compound & theory & remark & 0 K thermochemical threshold energy [eV] \\
\hline
dissociative ionization of gas-phase ReBr5 by electron impact to give ReBr4⁺ + Br + 2e⁻ & r²SCAN-D4//ωB97X-D3(BJ) & not checked against measurements & 9.82 \\
dissociative attachment process e + MnO2F → O⁻ + MnOF in the gas phase & CCSD(T)//ωB97X-D3(BJ) & not checked against measurements; some of this molecule's thresholds have a large triples correction; a ground state's spin is unsure; spin-contaminated & 2.78 \\